DFT results

crystal, space group, case, method, remark, result, lab value
"LaTe(100) [Fm-3m]/NaF(100) [Fm-3m] junction, lattice match 2", -, -, r2SCAN+rVV10, -, smallest cross-interface atomic separation 2.73 Å; interface dipole barrier 1.88 eV, -
"CdTe/ZnMgTe (Zn fraction 0.4375) heterojunction, pseudomorphic on Zn0.4375Mg0.5625Te(110)", -, -, HSE06 + SOC, -, conduction-band edge of Zn0.4375Mg0.5625Te above that of CdTe 0.668 eV; valence-band edge of CdTe above that of Zn0.4375Mg0.5625Te 0.577 eV; theoretical band gap of CdTe 1.21 eV; theoretical band gap of Zn0.4375Mg0.5625Te 2.45 eV, -
"In0.6875Ga0.3125As0.8125P0.1875/In0.375Al0.625As0.6875P0.3125 heterojunction, pseudomorphic on In0.375Al0.625As0.6875P0.3125(001)", -, -, HSE06 + SOC, -, conduction-band edge of In0.375Al0.625As0.6875P0.3125 above that of In0.6875Ga0.3125As0.8125P0.1875 0.773 eV; valence-band edge of In0.6875Ga0.3125As0.8125P0.1875 above that of In0.375Al0.625As0.6875P0.3125 0.487 eV; theoretical band gap of In0.6875Ga0.3125As0.8125P0.1875 0.693 eV; theoretical band gap of In0.375Al0.625As0.6875P0.3125 1.95 eV, -
MnIr(110) [P4/mmm]/Cu(110) [Fm-3m] junction, -, -, r2SCAN+rVV10, -, work of separation (WoS) 3.62 J m⁻²; smallest cross-interface atomic separation 2.39 Å; ΔΦ (MnIr relative to Cu) 0.338 eV, -
orthorhombic ScMn2SiC, No. 63, -, DFT (r2SCAN), -, net magnetization 0.65 μ_B/atom, -
Al(111) [Fm-3m]/Sc2O2S(0001) [P6_3/mmc] junction, -, -, r2SCAN+rVV10, -, smallest cross-interface atomic separation 1.90 Å; interface dipole barrier 0.924 eV, -
"Al0.0625Ga0.9375As0.5625Sb0.4375/InAlAs (In fraction 0.4375) heterojunction, pseudomorphic on InP(001)", -, -, HSE06 + SOC, -, conduction-band edge of In0.4375Al0.5625As above that of Al0.0625Ga0.9375As0.5625Sb0.4375 0.118 eV; valence-band edge of Al0.0625Ga0.9375As0.5625Sb0.4375 above that of In0.4375Al0.5625As 0.646 eV; theoretical band gap of Al0.0625Ga0.9375As0.5625Sb0.4375 0.764 eV; theoretical band gap of In0.4375Al0.5625As 1.53 eV, -
Fm-3m BaO(100) on P-62m CaP(10-10), -, -, r2SCAN+rVV10 with HSE06 band edges, -, valence-band edge of BaO above that of CaP -2.56 eV; conduction-band edge of BaO above that of CaP -0.364 eV, -
ZnS(110) [F-43m]/K2Pt(110) [Fm-3m] junction, -, -, r2SCAN+rVV10, -, work of separation (WoS) 0.868 J m⁻²; smallest cross-interface atomic separation 2.61 Å; interface dipole barrier 2.42 eV, -
"YAlO3(001) [Pnma] deposited on GdGaO3(001) [Pnma], lattice match 3", -, -, r2SCAN+rVV10 with HSE06 band edges, 4f levels left out, valence-band edge of YAlO3 above that of GdGaO3 -0.0678 eV; conduction-band edge of YAlO3 above that of GdGaO3 1.46 eV, -
"SrF2(110) [Fm-3m] deposited on SiO2(10-11) [P3_221], lattice match 2", -, -, r2SCAN+rVV10 with HSE06 band edges, -, conduction-band edge of SrF2 above that of SiO2 -0.291 eV, -
MgSiAs2(110) [I-42d]/Bi2SiO5(110) [Cmc2_1] junction, -, -, r2SCAN+rVV10, -, work of separation (WoS) 1.42 J m⁻²; smallest cross-interface atomic separation 1.71 Å; interface dipole barrier 1.75 eV, -
hexagonal WNiP, No. 189, -, DFT (r2SCAN), -, shear modulus of elasticity 93 GPa; modulus of elasticity in tension 250 GPa, -
As2Te3(001) [C2/m] deposited on Sm2O2S(01-11) [P-3m1], -, -, r2SCAN+rVV10 with HSE06 band edges, 4f levels left out, valence-band edge of As2Te3 above that of Sm2O2S 1.06 eV; conduction-band edge of As2Te3 above that of Sm2O2S -2.21 eV, -
CuAu(101) on top of MgTiO3(10−14), -, -, r2SCAN+rVV10, this method failed a lab check: a work of adhesion's change between two substrates, interfacial cleavage energy 0.780 J m⁻²; Wad (capped at 2γ_metal) 0.775 J m⁻²; Young's contact angle 117 degrees, -
Cmcm YGe(010) on Pm-3m Ca3BiN(110), -, -, r2SCAN+rVV10 with HSE06 band edges, this method failed a lab check: a barrier's change between two metals on one substrate, n-SBH 0.137 eV, -
tetragonal Cu2Mg3S4, No. 137, -, DFT (r2SCAN), -, clamped-ion permittivity ε∞ computed with the r2SCAN functional 4.90, -
rhombohedral Ti5C2N, No. 166, -, DFT (r2SCAN), -, calculated density 4.70 g/cm³; energy relative to competing phases 74 meV per atom; energy of cohesion 6.47 eV/atom; D(EF) 0.56 per eV per atom, -
WN(10-12) [P-6m2] on a BeTe(100) [F-43m] substrate, -, -, r2SCAN+rVV10 with HSE06 band edges, this method failed a lab check: a barrier's change between two metals on one substrate, n-SBH 0.912 eV; p-SBH 1.47 eV, -
"Ge/ZnCdS (Zn fraction 0.4375) heterojunction, pseudomorphic on Ge(110)", -, -, HSE06 + SOC, -, valence-band edge of Ge above that of Zn0.4375Cd0.5625S 2.05 eV; theoretical band gap of Ge 0.716 eV; theoretical band gap of Zn0.4375Cd0.5625S 2.50 eV, -
tetragonal Zn5O4, No. 115, -, DFT (r2SCAN), -, theoretical band gap 0.00 eV, -
tetragonal Li3Zn2Be8B3O16, No. 81, -, DFT (r2SCAN), -, ε_misfit on Ge(001) (best match with symmetry retained) 0.5 %; in-plane strain for the best simple symmetry-conserving match to the germanium (001) substrate 0.5 %; ε_misfit on Ge(001) (best simple lattice match) 0.5 %, -
NaI(100) [Fm-3m]/Y6WO12(11-20) [R-3] junction, -, -, r2SCAN+rVV10, -, work of separation (WoS) 0.693 J m⁻²; smallest cross-interface atomic separation 2.30 Å; interface dipole barrier 1.48 eV, -
KCl(100) [Fm-3m] deposited on HfGeO4(001) [I4_1/a], -, -, r2SCAN+rVV10 with HSE06 band edges, -, valence-band edge of KCl above that of HfGeO4 0.799 eV; conduction-band edge of KCl above that of HfGeO4 1.15 eV, -
"Co2AlSi2(11-20) [P-3m1] on a MgO(100) [Fm-3m] substrate, lattice match 2", -, -, r2SCAN+rVV10 with HSE06 band edges, this method failed a lab check: a barrier's change between two metals on one substrate, n-SBH 3.93 eV; p-SBH 2.76 eV, -
"In0.1875Ga0.8125As0.5625P0.4375/AlGaAs (Al fraction 0.5) heterojunction, pseudomorphic on GaAs(001)", -, -, HSE06 + SOC, -, conduction-band edge of Al0.5Ga0.5As above that of In0.1875Ga0.8125As0.5625P0.4375 0.309 eV; valence-band edge of In0.1875Ga0.8125As0.5625P0.4375 above that of Al0.5Ga0.5As 0.125 eV; theoretical band gap of In0.1875Ga0.8125As0.5625P0.4375 1.52 eV; theoretical band gap of Al0.5Ga0.5As 1.96 eV, -
trigonal CsK2YNb2O8, No. 147, -, DFT (r2SCAN), -, net magnetization 0.00 μ_B/atom, -
"Pt(110) [Fm-3m]/HoRh(110) [Pm-3m] junction, lattice match 2", -, -, r2SCAN+rVV10, -, work of separation (WoS) 4.49 J m⁻²; smallest cross-interface atomic separation 2.70 Å; ΔΦ (Pt relative to HoRh) 1.72 eV, -
AuBi on amorphous Al2O3, -, -, DFT (r2SCAN), a learned potential made the glass; this method failed a lab check: effective work function on HfO₂, eWF 4.36 eV, -
Au contact to InAs(110), -, -, r2SCAN with HSE06 band edges, this method failed a lab check: a barrier's change between two contacts on one III–V crystal; this method failed a lab check: a barrier's change between two nitrides or other such compounds on Si or Ge, n-SBH -0.247 eV; p-SBH 0.496 eV, "Au on InAs: Schottky barrier for holes = 0.47 eV (Fermi level above valence maximum at interface, from Schottky barrier data)"
tetragonal Ir4Be3Si, No. 139, (116) slab, DFT (r2SCAN), -, electron work function 5.00 eV, -
2D heterostructure MoSe2/PtSSe, -, -, HSE06 with r2SCAN's spin-orbit shift, -, theoretical band gap of PtSSe 2.11 eV; theoretical band gap of MoSe2 1.79 eV, -